DFT results

compound & theory & volume [Å³/atom] \\
\hline
211 MAX phase V2AlC & r²SCAN & 11.8 \\